First-principles data

TiCo2Ga5 (I4/mmm)
functional: r2SCAN
number of 3d electrons per titanium atom in filled states: 3.1
Ti 3d-band center vs. EF (occupied states): -1.82 eV
number of 3d electrons per cobalt atom in filled states: 8.0
Co 3d-band center vs. EF (occupied states): -1.68 eV
number of 4s electrons per gallium atom in filled states: 1.0
Ga 4s-band center vs. EF (occupied states): -7.09 eV

NaPb2LaS4 (I4/mmm)
functional: r2SCAN+rVV10
number of 3p electrons per sulfur atom in filled states: 4.8
centre of gravity of the occupied S 3p states with respect to the top of the valence band: -2.52 eV

Ba3YZr2O9 (P-3m1)
functional: r2SCAN
number of 2p electrons per oxygen atom in filled states: 5.0
O 2p-band center vs. EF (occupied states): -1.45 eV

TlIr(SO4)2 (P-3)
functional: r2SCAN
number of 3p electrons per sulfur atom in filled states: 1.2
centre of gravity of the occupied S 3p states with respect to the top of the valence band: -8.01 eV
number of 2p electrons per oxygen atom in filled states: 4.8
centre of gravity of the occupied O 2p states with respect to the top of the valence band: -4.87 eV

LaY3Cr4O12 (Pm)
functional: r2SCAN+U
number of 3d electrons per chromium atom in filled states: 4.1
centre of gravity of the occupied Cr 3d states with respect to the top of the valence band: -2.30 eV
number of 2p electrons per oxygen atom in filled states: 5.0
centre of gravity of the occupied O 2p states with respect to the top of the valence band: -3.24 eV

CsZn4SbO7 (P63mc)
functional: r2SCAN
number of 5p electrons per cesium atom in filled states: 5.9
centre of gravity of the occupied Cs 5p states with respect to the top of the valence band: -5.95 eV
number of 3d electrons per zinc atom in filled states: 9.9
centre of gravity of the occupied Zn 3d states with respect to the top of the valence band: -4.44 eV
number of 5s electrons per antimony atom in filled states: 0.7
centre of gravity of the occupied Sb 5s states with respect to the top of the valence band: -8.24 eV

LiYW2O8 (P2/c)
functional: r2SCAN
number of 4d electrons per yttrium atom in filled states: 1.1
centre of gravity of the occupied Y 4d states with respect to the top of the valence band: -2.88 eV
number of 5d electrons per tungsten atom in filled states: 3.0
centre of gravity of the occupied W 5d states with respect to the top of the valence band: -3.88 eV
number of 2p electrons per oxygen atom in filled states: 4.8
centre of gravity of the occupied O 2p states with respect to the top of the valence band: -2.13 eV

BaRuO5 (R-3c)
functional: r2SCAN
number of 5p electrons per barium atom in filled states: 5.9
centre of gravity of the occupied Ba 5p states with respect to the top of the valence band: -10.08 eV
number of 4d electrons per ruthenium atom in filled states: 5.0
centre of gravity of the occupied Ru 4d states with respect to the top of the valence band: -5.52 eV
number of 2p electrons per oxygen atom in filled states: 4.7
centre of gravity of the occupied O 2p states with respect to the top of the valence band: -2.07 eV